DFT results

Na5Ca2N (R-3m, no. 166) by r²SCAN -> theoretical density 1.38 g/cm^3, signed distance to the hull of all other phases (positive above) 8 meV per atom, crystal binding energy relative to isolated atoms 2.12 eV atom⁻¹, electronic DOS g(E_F) 0.39 per eV per atom